{"formula": "Mg8SeSTe6", "sg": "Pm", "case": "ε_[010] = -2%, uniaxial", "xc": "PET-MAD-S 1.6+D3(BJ) (machine-learned potential)", "strain energy [meV per atom]": 1.610, "axial stress under uniaxial loading (tensile positive) [GPa]": -0.846}
{"formula": "L21 MnCo2Al", "case": "(001) biaxial strain, ε = +1.6%", "xc": "MACE-MPA-0 (machine-learned potential)", "strain energy [meV per atom]": 4.744, "mean in-plane stress (negative in compression) [GPa]": 4.043}
{"formula": "Ca4Pt2FeNiN2", "sg": "I4/mmm", "case": "(001) biaxial strain, ε = +0.8%", "xc": "MACE-MPA-0 (machine-learned potential)", "strain energy [meV per atom]": 1.272, "mean in-plane stress (negative in compression) [GPa]": 1.434}
{"formula": "SnS2 (tin disulfide)", "sg": "R-3m", "case": "(0001) biaxial strain, ε = -0.8%", "xc": "rev-vdW-DF2", "strain energy [meV per atom]": 1.269, "mean in-plane stress (negative in compression) [GPa]": -1.108}
{"formula": "wurtzite GaN", "sg": "P63mc", "case": "+3% biaxial strain in the (11-20) plane", "xc": "LDA", "strain energy [meV per atom]": 24.96, "mean in-plane stress (negative in compression) [GPa]": 11.55}
{"formula": "NiAs-type scandium monotelluride", "sg": "P6_3/mmc", "case": "uniaxial [11-20] strain of +3%, laterally clamped", "xc": "PET-MAD-S 1.6 (machine-learned potential)", "strain energy [meV per atom]": 6.328, "axial stress under uniaxial loading (tensile positive) [GPa]": 2.527}
{"formula": "delafossite silver indium oxide", "sg": "R-3m", "case": "(11-20) biaxial strain, ε = -0.8%", "xc": "PET-OMAD-S (machine-learned potential)", "strain energy [meV per atom]": 1.479, "mean in-plane stress (negative in compression) [GPa]": -2.025}
{"formula": "Li3MoO3F3", "sg": "R3", "case": "-1% biaxial strain in the (0001) plane", "xc": "PBEsol", "strain energy [meV per atom]": 0.912, "mean in-plane stress (negative in compression) [GPa]": -1.435}
{"formula": "Be2ZnSe3", "sg": "Cc", "case": "(001) biaxial strain, ε = +1.2%", "xc": "PET-OMat-S (machine-learned potential)", "strain energy [meV per atom]": 2.672, "mean in-plane stress (negative in compression) [GPa]": 1.808}
{"formula": "InGaBi2S2", "sg": "Cm", "case": "under +1.12% shear between [001] and [010]", "xc": "SevenNet-0+D3(BJ) (machine-learned potential)", "strain energy [meV per atom]": -0.017, "shear stress τ [GPa]": -0.009}
{"formula": "Sn2Si3Ge3", "sg": "Pm", "case": "+2% uniaxial strain along [001], other dimensions held", "xc": "r2SCAN", "strain energy [meV per atom]": 4.274, "axial stress under uniaxial loading (tensile positive) [GPa]": 2.720}
{"formula": "Hf2PtS5Se", "sg": "P3m1", "case": "ε_[1-100] = +2%, uniaxial", "xc": "r2SCAN+D3(BJ)", "strain energy [meV per atom]": 3.985, "axial stress under uniaxial loading (tensile positive) [GPa]": 2.974}